First-principles data

compound & symmetry & theory & bulk modulus [GPa] \\
\hline
RhGa intermetallic & P2$_1$3, cubic & PET-OMAD-S (machine-learned potential) & 177 \\
half-Heusler niobium iron antimonide & - & PET-OMAD-S (machine-learned potential) & 153 \\